Calculated properties

In9S17Sn4 [Pbam] | HSE06 | calculated band gap: 0.0 eV
Cs2P3 [Fddd] | r²SCAN+rVV10 shifted to the HSE06 gap | RI (long-wavelength limit): 2.45 | electronic part of the relative permittivity (ε_el): 5.99 | n at 589 nm: 3.28 | Δn (long-wavelength limit): 0.555 | birefringence Δn at 589 nm: 2.104 | direct optical absorption onset E_onset at 1 μm⁻¹: 1.90 eV